DFT results

With r2SCAN, we obtain for C_i[0] in tetragonal In5PtZr (No. 123) (28-site supercell) a largest shift of a host atom of 0.404 Å. Calculations on O_i[0] in monoclinic O9Sc4Y2 (No. 8) (30-site supercell) with HSE06 yield a largest shift of a host atom of 0.693 Å.